r2SCAN+rVV10//rev-vdW-DF2 run on reaction Ir(EtCp)(cod)* → Ir(cyclo[C(CHCH3)CHCHCHCH])(cod)* + H* on Ir(211), cod: 1,5-cyclooctadiene (remark: the same calculation in rev-vdW-DF2 missed its lab check; an adsorbate's ring lies on the surface, and has nearly left its metal) finished: intrinsic activation energy of the surface step, from the adsorbed reactant = 0.70 eV